DFT results

According to transition-state theory on r²SCAN+rVV10, the reaction C8H17S* → C8H17* + S* at a full inhibitor layer of 1-octanethiol (bound by OctSH → C8H17S* + ½ H2; 5.7 per nm²) on Ru (0001), bare (lateral cell area: 1.57 nm²) (remark: this method missed its lab check on layers' densities and losses; with estimated vibrations) has a kB T² d ln k_fwd/dT at 250 °C of 0.76 eV, a logarithmic forward prefactor log10(νf/s⁻¹) at 250 °C of 13.3, a log10 of the forward rate coefficient in s⁻¹ at 250 °C of 6.0 and a log10 of the forward turnover frequency in s⁻¹ at 250 °C, neglecting the reverse reaction of 6.0.
According to transition-state theory on HSE06-D3(BJ)//r²SCAN+rVV10, the reaction O-[C3H9Si]* + HfI4 → O-HfI3* + [C3H9Si]I at a full inhibitor layer of (dimethylamino)trimethylsilane (bound by SiMe3(NMe2) + H* → SiC3H9* + C2H7N; 2.5 per nm²), less one molecule per cell, on amorphous HfO2 with 6.7×10¹⁴ OH/cm² (supercell area 1.19 nm², p_gas = 10 Pa) (remark: not checked against measurements; one patch of a glass that a learned potential made; with estimated vibrations) has a log₁₀ of the net reaction rate per surface site (s⁻¹) at 350 °C, side reactions ignored of 0.4.
According to transition-state theory on r²SCAN+rVV10, the reaction Hf(MeCp)2Me2 → C14H19Hf* + H* (by C-H scission; Hf(MeCp)2Me2 = dimethylbis(methylcyclopentadienyl)hafnium) at a full inhibitor layer of acetylacetone (enol) (bound by Hacac → C5H7O2* + ½ H2; 2.7 per nm²), less one molecule per cell, on bare W(110) (1.48 nm² cell, gas at 10 Pa) (remark: not checked against measurements; assumes that the H is carried off; with estimated vibrations) has a log₁₀ of the net reaction rate per surface site (s⁻¹) at 150 °C, side reactions ignored of 1.7, a log₁₀ of the net reaction rate per surface site (s⁻¹) at 250 °C, side reactions ignored of 3.7 and a log₁₀ of the net reaction rate per surface site (s⁻¹) at 350 °C, side reactions ignored of 3.8.
At the transition-state theory on rev-vdW-DF2//r²SCAN+rVV10 level, MoO2Cl2 adsorbed on a full inhibitor layer of (dimethylamino)trimethylsilane (bound by SiMe3(NMe2) → SiC5H14N* + ½ H2; 1.9 per nm²) on bare Cu(110) (1.08 nm² cell) (remark: not checked against measurements; with estimated vibrations) shows an Ea(molecular desorption, 400 °C) in the Arrhenius rate law of 1.20 eV, a log10 of the molecular desorption rate constant in s⁻¹ at 250 °C of 5.5, a log10 of the molecular desorption rate constant in s⁻¹ at 400 °C of 8.2 and a log10 of the molecular desorption rate constant in s⁻¹ at 550 °C of 9.8.
According to transition-state theory on rev-vdW-DF2//r²SCAN+rVV10, the reaction F* + HfCl4 → Cl* + HfFCl3 at a full inhibitor layer of aniline (bound by aniline → aniline*; 0.9 per nm²) on a-Al2O3 with 7.2 F/nm² (supercell area 1.11 nm², p_gas = 10 Pa) (remark: not checked against measurements; one patch of a glass that a learned potential made; the slab has a lower form; with estimated vibrations) has an Arrhenius activation energy for reaction from the adsorbed state (250 °C) of 0.28 eV, a log10 of the surface reaction rate constant relative to the adsorbed state, k in s⁻¹, T = 250 °C of 10.4 and a log10 of the reactive sticking coefficient at 250 °C of -0.1.
At the transition-state theory on rev-vdW-DF2//r²SCAN+rVV10 level, tetrakis(dimethylamido)hafnium adsorbed on a full inhibitor layer of butanethiol (bound by BuSH + NH2* → C4H9S* + NH3; 3.4 per nm²) on Si(100)-(2×1), with one NH2 and one H on each dimer, and every NH2 on the same side of the row (1.18 nm² cell, gas at 10 Pa) (remark: not checked against measurements; with estimated vibrations) shows a base-10 logarithm of the equilibrium fractional coverage of the intact adsorbate at 250 °C, without reactions of -10.3.
At the HSE06-D3(BJ)//r²SCAN+rVV10 level, MoCl5 adsorbed on a full inhibitor layer of phenol (bound by phenol → C6H5O* + H*; 1.7 per nm²), less one molecule per cell, on amorphous Si3N4 with 4.3 NH2 and 4.3 NH per 100 Å² of surface (lateral cell area: 1.16 nm²) (remark: not checked against measurements; its electronic state is in doubt; one patch of a glass that a learned potential made; the slab has a lower form) shows an energy of molecular adsorption, with negative values meaning bound of -1.74 eV.
According to transition-state theory on optB88-vdW//r²SCAN+rVV10, the reaction HfCl4 → HfCl3* + Cl* (opening one of the surface's Si-O bonds) on (101) surface of α-cristobalite SiO2 at a coverage of 4.9 OCH3 nm⁻² (supercell area 1.63 nm², p_gas = 10 Pa) (remark: r2SCAN+rVV10 missed its lab check on sticking probabilities; a higher saddle may lie on the way; with estimated vibrations) has a log10 of the surface reaction rate constant relative to the adsorbed state, k in s⁻¹, T = 250 °C of -5.3.
At the ωB97M-V//r²SCAN+rVV10 level, the reaction MoF5* + H2 → MoHF4* + HF on amorphous WO3 with 4.1 OH per nm² (a model of tungsten's native oxide), carrying the product of MoF6 → MoF5* + F* (lateral cell area: 1.46 nm²) (remark: not checked against measurements; a higher saddle may lie on the way; an unconfirmed saddle; one patch of a glass that a learned potential made; the precursor's own reaction is doubtful) shows a surface reaction barrier starting from the adsorbed state of 1.74 eV and a transition-state energy relative to the separated reactants of 1.60 eV.
According to transition-state theory on rev-vdW-DF2//r²SCAN+rVV10, the reaction [C6H6N]* + SiH3(NSi2H6) → NSi2H6* + [C6H6N]SiH3 at a full inhibitor layer of aniline (bound by aniline → C6H6N* + ½ H2; 4.5 per nm²) on clean TiN (100) facet (supercell area 1.78 nm², p_gas = 10 Pa) (remark: not checked against measurements; a higher saddle may lie on the way; from a constrained structure, not a true saddle; its electronic state is in doubt; other bonds change too; the top may be a constrained point on the way into the layer; with estimated vibrations) has a log₁₀ of the net reaction rate per surface site (s⁻¹) at 150 °C, side reactions ignored of -35.6, a log₁₀ of the net reaction rate per surface site (s⁻¹) at 250 °C, side reactions ignored of -29.5 and a log₁₀ of the net reaction rate per surface site (s⁻¹) at 350 °C, side reactions ignored of -25.3.
At the rev-vdW-DF2//r²SCAN+rVV10 level, MoCl5 adsorbed on a full inhibitor layer of aniline (bound by aniline → C6H6N* + ½ H2; 3.9 per nm²), less one molecule per cell, on Mo(110) with a (2×1) overlayer of 0.5 ML O in threefold hollow sites (lateral cell area: 1.82 nm²) (remark: not checked against measurements; the adsorbed precursor is ionized, so this holds only at about one per cell) shows an energy of molecular adsorption, with negative values meaning bound of -1.04 eV.
At the transition-state theory on HSE06-D3(BJ)//r²SCAN+rVV10 level, the reaction O-H* + Ru(PhEt)(Et-chd) → O-Ru(PhEt)(Et-chd·H)* (Ru(PhEt)(Et-chd) = (1-ethyl-1,4-cyclohexadiene)(ethylbenzene)ruthenium) on amorphous MoO3 with 4.1 OH per nm² (a model of molybdenum's native oxide) (1.46 nm² cell, gas at 10 Pa) (remark: r2SCAN+rVV10 missed its lab check on sticking probabilities; a lower path may exist; an upper limit; from a constrained structure, not a true saddle; one patch of a glass that a learned potential made; with estimated vibrations) shows a log10 of the surface reaction rate constant relative to the adsorbed state, k in s⁻¹, T = 250 °C of -9.1.